Calculated properties

crystal	space group	theory	largest principal component of the Born dynamical charge on tungsten [e]
monoclinic TaWO₅	C2/c	derived from Berry phases for the Born charges (r2SCAN+U)	10.08